| Crystal | Space group | Case | Theory | Remark | Result |
|---|---|---|---|---|---|
| La₂Si₃ (lanthanum silicide) | Cmcm, #63 | (0 1 0) facet | DFT-r2SCAN | - | work function 2.34 eV |
| NaNi₂CoO₆ (sodium nickel cobalt oxide) | I4₁/amd, #141 | (1 1 2) facet, nonmagnetic calculation | r2SCAN+U+rVV10 | - | surface formation energy 1.66 J m⁻² |
| NiHf₂S₄ (nickel hafnium sulfide) | P-1, #2 | - | DFT-r2SCAN | - | magnetic moment per atom 0.00 Bohr magnetons per atom |
| wolframite-type GaTaO4 | P2/c | - | DFT-r2SCAN | - | compression modulus 224 GPa |
| intermetallic V₃Tc₂ | I4/mmm, #139 | (1 0 5) facet | DFT-r2SCAN | - | surface formation energy 3.17 J m⁻² |
| Sr₈LaTa₆O₂₄ (strontium lanthanum tantalum oxide) | P1, #1 | - | DFT-HSE06 | the magnetic order is undecided | largest atom-resolved magnetic moment 0.16 Bohr magnetons; μ_0M_s 0.02 T |
| BaMg2AlSb3 | C2/m | - | r2SCAN+rVV10 | - | compression modulus 36 GPa |
| LiY₂Mg₁₀Si (lithium yttrium magnesium silicide) | P4/nmm, #129 | - | DFT-r2SCAN | the magnetic order is undecided | largest atom-resolved magnetic moment 0.15 Bohr magnetons; μ_0M_s 0.02 T; Fermi-level spin polarization magnitude 3 % |
| Ti8Ga2Sb3N4 | R3 | - | DFT-PBEsol | - | magnetic moment per atom 0.00 Bohr magnetons per atom |
| AgRe₈Te₈Se₈Cl₃₁ | P1, #1 | - | HSE06+D3 | - | calculated band gap including spin-orbit coupling 2.27 eV; signed distance to the hull of all other phases (positive above) 20 meV atom⁻¹ |
| CsAlAs₂S₅ | P1, #1 | (1 -1 1) facet | DFT-r2SCAN | - | surface formation energy 0.39 J m⁻² |
| NaCaSbO₄ | P4₁22, #91 | - | DFT-r2SCAN | - | E_form -2.22 eV/atom |
| K₂HgTe (potassium mercury telluride) | Fm-3m, #225 | - | DD-r2SCANH with spin-orbit coupling | - | calculated energy gap 2.57 eV |
| ordered In₀.₅Ga₀.₅As | P-42c, #112 | - | DFT-r2SCAN | - | shear modulus 36 GPa; Young's modulus E 92 GPa |
| BaGeSiO5 | Pna21 | - | DFT-HSE06 | - | V/N 16.0 Å³/atom |
| SrCa₂MoO₆ (strontium calcium molybdenum oxide) | P-1, #2 | neutral oxygen vacancy defect | DFT-r2SCAN | - | vacancy-induced change in total magnetic moment 1.99 Bohr magnetons |
| Sr₄Ga₆O₁₃ (strontium gallium oxide) | I-43m, #217 | - | DFT-r2SCAN | - | STH binding energy 0.93 eV; hole polaron level depth (ε_pol − E_VBM) 1.92 eV |
| Mn₅Si₃ (manganese silicide) | P6₃/mcm, #193 | (0001) facet | DFT-r2SCAN | - | surface formation energy 1.74 J m⁻² |
| YNi₄Ge (yttrium nickel germanide) | Cmmm, #65 | - | DFT-r2SCAN | - | V/N 13.7 Å³/atom |
| Fe₂SiB₂ | Cmmm, #65 | (1 3 1) facet | DFT-r2SCAN | - | work function 4.98 eV |
| HfTaCuAl3 | R3m | - | DFT-r2SCAN | - | rms electron velocity at the Fermi level 3.38 10⁵ m/s; ωp,a 2.79 eV; b-axis plasma energy ħω_p 2.79 eV; plasma frequency along the c axis 2.65 eV |
| TaZn₂P₃ (tantalum zinc phosphide) | Cmc2₁, #36 | - | DFT-HSE06 | - | calculated energy gap 0.66 eV |
| EuIn₂₃As₈Se₂₃Br | Cm, #8 | - | r2SCAN+rVV10 | - | V/N 29.5 Å³/atom |
| Co₂MoO₄(TeO₃) | R3, #146 | - | r2SCAN+U+rVV10 | - | E_exf 34.0 meV Å⁻² |